DFT results

r2SCAN meta-GGA predicts that PdIr2O6 [P321, no. 150] has an ab-plane effective electron mass of 3.2 mₑ and a me* along c of 4.5 mₑ.
r2SCAN+U+rVV10 predicts that TlMnInBr4 [P2_1/m, no. 11] has an energy separation to the next valence band of the same spin of 0.02 eV.
r2SCAN meta-GGA gives YMg4Pt5 [P4/mmm, no. 123] a mean Bader atomic volume of yttrium of 13.3 Å³, a mean Bader atomic volume of magnesium of 5.3 Å³ and a mean Bader atomic volume of platinum of 26.6 Å³.
r2SCAN+rVV10 predicts that CaLaAuSe3 [P2_1/m, no. 11] has an abs(CQ) for La of 5.66 MHz and a highest NQR transition frequency for La of 1.21 MHz.
r2SCAN+rVV10 predicts that C34H32N4O8Zn2 [P-1, no. 2] has an EFG Vzz (Zn) of 2.93 ×10²¹ V/m², an asymmetry parameter η of the Zn EFG tensor of 0.33, an abs(CQ) for Zn of 8.63 MHz and a highest NQR transition frequency for Zn of 2.54 MHz.
r2SCAN meta-GGA gives BeCrCm3S7 [P6_3, no. 173] an abs(CQ) for Cr of 3.95 MHz and a highest NQR transition frequency for Cr of 1.98 MHz.
r2SCAN+rVV10 gives K3GaSe3 [C2/m] a hole effective mass along b of 1.4 mₑ, an effective hole mass along a direction tilted 2° from the normal to the b–c plane of 2.8 mₑ and a m* of holes at 2° from the c-axis of 6.7 mₑ.
r2SCAN meta-GGA predicts that Rb4KCd3F12 [Im-3m, no. 229] has a local magnetic moment on Cd of 0.08 μB.